Calculated properties

Within DFT-PBEsol, Au substituting for Mg in MgFe2SnO6 in R3 (1 in 4) is found to have a lattice constant a of 5.175 Å, a c-axis length of 13.88 Å, an avg. dopant–NN distance (6 neighbors) of 2.228 Å and a ΔV_atom/V_atom of 1.847 %.

Sc replacing Zr (Sc_{Zr}) in ZrMo₂ in #141 (doped with 12.5% scandium and biaxially strained by -0.8% in the (001) plane) was studied in DFT-PBEsol, where its lattice constant a equals 5.282 Å.